Simulation summary

Calculations on one impact of a neutral 50 eV Ar atom on Si(111), with one CH3 on each top Si atom (incident along the normal, aimed at a point 0.1 Å from the highest Si atom, on a line that passes 0.96 Å from H 2.3 Å above the top and 0.99 Å from H 2.3 Å above the top, slab at 0 K, depths below the host's highest atom, negative above it) with r2SCAN molecular dynamics (remark: one trajectory, not a mean) yield a projectile depth in the 28 fs snapshot of -2.09 Å, a projectile depth in the 40.7 fs snapshot of -1.55 Å, a projectile depth in the 73.4 fs snapshot of -0.51 Å, a projectile depth in the 143.6 fs snapshot of 0.48 Å, a projectile depth in the 224.1 fs snapshot of 0.60 Å and a projectile depth in the 304.7 fs snapshot of -0.19 Å.